Computed values

crystal, space group, system, functional, remark, result
MgCd7O8, P3m1, "lithium on the cadmium site (LiCd), 1b site (1/3, 2/3, 0.49)", HSE06 hybrid DFT, further charges may be stable, transition level above valence band (+1/-1) 0.40 eV; transition level below conduction band (+1/-1) 1.05 eV
As2Se2S, C2/m, -, r2SCAN+rVV10, -, nearest neighbours (As–S) 2.31 Å; nearest neighbours (As–Se) 2.44 Å
MnIn2Zr2S6(001) surface, C2/m, "a half-occupied layer of In termination above 3 S, from the bulk band edges", HSE06 hybrid DFT, -, ionization potential 4.46 eV
Ca3La3(BO3)5, P6_3mc, "Ca and La on each other's sites, charge: 0", r2SCAN meta-GGA, -, energy to exchange two nearby atoms 0.99 eV
GaAl7N8, Cm, "nitrogen vacancy defect (VN), 4b position, fractional coordinates 0.15, 0.25, 0.17", HSE06 hybrid DFT, further charges may be stable, zero phonon line (hole capture at charge 0) 4.01 eV; relaxation energy (hole capture at charge 0) 0.94 eV; mean phonon energy (hole capture at charge 0) 63 meV; lower bound on the Huang Rhys factor (hole capture at charge 0) 14.8; classical barrier to nonradiative capture (hole capture at charge 0) 2.51 eV; emission peak if radiative (hole capture at charge 0) 3.07 eV
Zn3BeTe4, I-42m, "beryllium vacancy defect (VBe), under the most favorable growth conditions for the defect", r2SCAN+rVV10 with HSE06 band edges, -, formation energy with Fermi level in mid gap -0.19 eV
bromellite (beryllium monoxide), -, lithium on the beryllium site paired with boron on the beryllium site (LiBe–BBe), HSE06 hybrid DFT, some electrons of B_Be–Li_Be(-4) may be the host's own; B_Be–Li_Be(-4) may not be converged, binding energy (positive if they attract) (B_Be(-3) + Li_Be(-1) → B_Be–Li_Be(-4)) -1.41 eV
Sm2CoScO6, P2_1/c, "zirconium on the scandium site (ZrSc), under the most favorable growth conditions for the defect", r2SCAN with HSE06 band edges, further charges may be stable, formation energy with Fermi level in mid gap 0.25 eV
orthorhombic tritantalum pentanitride, -, "hydrogen on the nitrogen site (HN), 8f site at (0, 0.05, 0.12), in equilibrium with the host's decomposition products", r2SCAN with HSE06 band edges, further charges may be stable, formation energy with Fermi level at valence band top (charge +2) -1.98 eV; formation energy with Fermi level at valence band top (charge +1) 0.24 eV; formation energy with Fermi level at valence band top (charge 0) 2.47 eV
2H-moly disulfide, -, rhenium on the molybdenum site paired with chlorine on the sulfur site (ReMo–ClS), HSE06 hybrid DFT, the donor level of Re_Mo is probably too deep, binding energy (positive if they attract) (Cl_S(+1) + Re_Mo(+1) → Cl_S–Re_Mo(+2)) -0.72 eV; binding energy (positive if they attract) (Cl_S(0) + Re_Mo(+1) → Cl_S–Re_Mo(+1)) 0.07 eV; binding energy (positive if they attract) (Cl_S(0) + Re_Mo(0) → Cl_S–Re_Mo(0)) 0.49 eV
cubic barium difluoride(111) surface, -, F termination above Ba, r2SCAN meta-GGA, -, outer atoms move out from slab middle (F) -0.11 Å
Ni2Si0.375Ge0.625O4, Fd-3m, random alloy, r2SCAN+U, -, mixing energy 1.9 meV/atom; interaction parameter 0.058 eV per shared site; net spin moment 0.00 μB/atom; density 5.78 g/cm³; volume above Vegard's law 0.0 %
Sr2CaAg2Al7(0001) surface, R-3m, Al termination above Sr, r2SCAN meta-GGA, -, work function 3.28 eV
LiMg2Ga, Fm-3m, dilute Cr solute, r2SCAN meta-GGA, it replaces Mg, heat of solution at saturation 0.33 eV; change of volume -8.3 Å³ per solute atom; solute moment 3.8 μB
AgGaGeSe4(001) surface, I-4, "Ge termination above 2 Se, from the bulk band edges", HSE06 hybrid DFT, -, ionization potential 6.01 eV
TiW(100) surface, P2_1/m, "Ti termination above W, Ti and W", r2SCAN meta-GGA, -, work function 3.62 eV